Computed values

At the WC level, NbZrHf6N8 (P3m1, trigonal) shows a density of states N(E) averaged over approximately EF ± 0.4 eV of 0.264 states/eV per atom. According to r²SCAN, the (11-20) face of CdKSbCl6 (P312, trigonal) (t_film = 13.7 Å) has a mean nearest-neighbour (NN) spacing of 2.573 Å, an extent of the slab's atomic coordinates along the surface normal of 12.64 Å and a shortest interatomic distance of 2.391 Å. At the HSE level, the Hg(Zn)^{×} defect (site 2 of 2) in Zn4Hg3S7 (I-4m2, tetragonal) (28-site supercell) shows a calculated widest DOS gap near the Fermi level EF of 1.603 eV and a calculated E_gap (HOMO-LUMO) of 1.603 eV. According to WC, CrVTaC2 (R3m, rhombohedral) (remark: doubtful: it includes the strain energy of another functional's geometry) has a formation energy of -0.43 eV atom⁻¹. According to optB88-vdW, the W(Sc) defect in Ga3RuSc3Ge2 (P31m, trigonal) (1 out of 9) (remark: doubtful: it includes the strain energy of another functional's geometry) has a substitution energy E_sub of 3.55 eV. According to GGA-PBEsol, a (101) film of WSi (thickness t ≈ 11 Å) has an a-axis lattice constant of 3.156 Å, a cell parameter along the b axis of 6.414 Å, a mean nearest-neighbour (NN) spacing of 2.539 Å and a height difference Δz between the highest and lowest atoms of 10.06 Å. At the HSE level, the (100) face of PdBaSi3 (I4mm, tetragonal) (t_film = 8.7 Å) (remark: doubtful: it includes the strain energy of another functional's geometry) shows a surface formation energy of 0.79 J m⁻². According to HSE, the Nb(Se) defect in magnesium selenate (I-4, tetragonal) (1 out of 8) has a cell spin magnetic moment of 1 μB and a largest atomic spin magnetic moment of 0.252 μB.